First-principles data

HSE06 gives SrCaU2O8 [R-3m] a calculated band gap of 3.65 eV.
r2SCAN+rVV10 gives Ca8H16O15Te [Cm, #8] a shear modulus of 13 GPa and a Young's modulus of 33 GPa.